Task: estimate the RPBE//rev-vdW-DF2 result for adsorbed Cl atom on Si-terminated t-WSi2(112) (remark: the same calculation in rev-vdW-DF2 missed its lab check on binding energies).
Answer: ΔG_ads (harmonic approximation, 200 °C, 10 Pa) -2.51 eV, ΔG_ads (harmonic approximation, 300 °C, 10 Pa) -2.31 eV and ΔG_ads (harmonic approximation, 400 °C, 10 Pa) -2.11 eV